compound, system, method, remark, quadrupole coupling C_Q of ¹⁷O [MHz]
amorphous InGaZnO4 of low density (4.75 g/cm³), "O atom (bonded to 2 In and 1 Zn at 1.90 to 2.14 Å), defect-free, quenched sample 1", LAK on r2SCAN geometries, such values missed their lab check; a learned potential made the glass, 4.42